Computed values

Within WC, Al1 Ir2 Zn1 (P4/mmm, tetragonal) is found to have a DOS within ~0.2 eV of EF of 0.246 states/eV per atom and a mean carrier speed at the Fermi energy of 8.845 10⁵ m/s.
Within BEEF-vdW, Al4 Co2 Fe1 (I4/mmm, tetragonal) is found to have a DOS within ~0.2 eV of EF of 0.392 states/eV per atom, a degree of spin polarisation around EF of 13.57 % and a max. atomic spin moment ms of 0.382 Bohr magnetons.
Within N12, Mg3 S4 Sc1 (Cmmm, orthorhombic) is found to have a DOS within ~0.2 eV of EF of 0.335 states/eV per atom.
ZrNbSe4 (I-4m2) (-0.5% uniaxial strain along [001]) was studied in PBEsol, where its DOS within ~0.2 eV of EF equals 0.388 states/eV per atom, its directionally averaged bare plasma frequency equals 3.082 eV, its free-carrier plasma energy in the ab plane equals 3.367 eV, its orientation-averaged ρλ product equals 24.93 10⁻¹⁶ Ω m², its basal-plane resistivity scaling figure of merit (ρ0λ) equals 21.09 10⁻¹⁶ Ω m² and its out-of-plane (c-axis) ρλ product equals 39.27 10⁻¹⁶ Ω m².
Within WC, Ge1 Li2 Si1 Sr2 (P4mm, tetragonal) is found to have a DOS within ~0.2 eV of EF of 0.631 states/eV per atom.
Pd1 Pt6 Ti1 (P4/mmm, tetragonal) (+2% biaxial strain in the (001) plane, other dimensions held) was studied in HSE06, where its DOS within ~0.2 eV of EF equals 0.708 states/eV per atom, its strain energy equals 18.92 meV/atom and its half-trace of the in-plane stress tensor (compression negative) equals 9.516 GPa.
Mn1 O6 Pd2 Pt1 (Cmmm, orthorhombic) was studied in vdW-DF2, where its DOS within ~0.2 eV of EF equals 0.432 states/eV per atom, its degree of spin polarisation around EF equals -39.93 % and its max. atomic spin moment ms equals 3.815 Bohr magnetons.
Within optB88-vdW, Pd1 Pt1 Ta2 (Cmmm, orthorhombic) is found to have a DOS within ~0.2 eV of EF of 0.670 states/eV per atom and a mean carrier speed at the Fermi energy of 5.348 10⁵ m/s.